Computed values

[transition-state theory on PBEsol with r2SCAN+rVV10's prefactor] single Ta adatom at a type-A step edge (square microfacet) of Cu(111) (remark: the same calculation in r2SCAN+rVV10 missed its lab check on barriers; the adatom is metastable, as it's lower once it enters or rearranges the surface; functionals disagree on its spin; the prefactor is assumed, and may be tenfold off; only a scale, as the barrier is under 3 kT): rate per path of descending the step by exchange (25 °C) = 1.4e+12 s⁻¹, rate per path of descending the step by exchange (100 °C) = 1.4e+12 s⁻¹, rate per path of descending the step by exchange (250 °C) = 1.5e+12 s⁻¹, rate per path of descending the step by exchange (400 °C) = 1.5e+12 s⁻¹
[r2SCAN+rVV10] hydroxylated (0001) slab of wurtzite ZnO (bridging OH: 5.6 nm⁻²), N atom (in H3N2; bonded to H and N, and to 2 Zn of the surface) of the adsorbed product of the step OH* + N2H4 → NHNH2* + H2O, 0.92 nm⁻² coverage (remark: the slab has an unscreened polarization field; the product may have lower forms): bond length N-H = 1.02 Å, bond length N-N = 1.46 Å, shortest bond length N-Zn (to the surface) = 2.08 Å, longest bond length N-Zn (to the surface) = 2.13 Å, height above the adsorbate-free surface's top heavy atom = 0.2 Å
[DFT (r2SCAN)] amorphous indium zinc oxide with an atomic In:Zn ratio of 5:1, O atom (bonded to 3 In and 1 Zn; 1.92 Å from the defect) at an O vacancy (charge +2; the missing O was bonded to 4 In; nearest metals In at 1.8 Å, In at 2.4 Å, In at 2.9 Å, In at 3.0 Å and Zn at 3.2 Å) (remark: not checked against measurements; a learned potential made the glass; without the cell's charged background, about 0.2 eV higher per unit of positive charge; with the core hole its sign may differ): initial-state O 1s binding-energy shift (relative to its element's mean in the defect-free film) = 0.09 eV, initial-state O 1s binding-energy shift (relative to the same atom without the defect) = 0.53 eV
[PBEsol on rescaled r2SCAN geometries] RuAl in Pm-3m, Ti-N pair (Ti on Al's site and interstitial N), CsCl type structure, 108-site supercell, 4.51 Å apart, sharing 1 host neighbour, N beside 2 Al and 4 Ru (remark: not checked against measurements): binding energy (positive if they attract) = -0.001 eV
[RPBE on r2SCAN geometries] Mo₃Si in Pm3̄n, no. 223, vacancy-mediated migration of tin, replacing molybdenum, with a molybdenum-site vacancy as its partner (remark: the same calculation in r2SCAN missed its lab check; an upper bound): activation energy of diffusion at a fixed vacancy concentration = 1.68 eV
[r2SCAN molecular dynamics] bare tetragonal SrTiO3(001), SrO-ended, recoil ejection of Sr from the surface, single recoil event of 11.77 eV, Sr knocked outward at 0° to the surface normal, starting 0.19 Å below the highest atom, 8 Sr-O bonds to the substrate, 1.21 nm² supercell at 0 K: magnetic moment within the Sr's atomic spheres (at 102.47 fs) = 0.08 μB, magnetic moment within the Sr's atomic spheres (at 132.47 fs) = 0.07 μB, magnetic moment within the Sr's atomic spheres (at 171.47 fs) = 0.03 μB
[r2SCAN on r2SCAN+rVV10 geometries] free-standing HfO₂ slab (parent phase: tetragonal P42/nmc, orientation: (112), cation layers: 8), 3 O replaced with 3 NH per face per 36 Å² surface unit cell, indices based on a 3.6 × 3.6 × 5.2 Å unit cell (remark: not checked against measurements; the bare film is only metastable): energy change from the bare film (per O replaced by NH, taking up NH3 and giving off H2O, negative if favorable) = 0.816 eV
[RPBE] W replacing Cu at the (211) twin in θ-phase CuAl₂, with 1.36 solute atoms per square nanometre (remark: not checked against measurements; may include another fault beside the boundary): segregation energy from the same sort of site in bulk CuAl2 (negative if bound) (most stable site) = -0.58 eV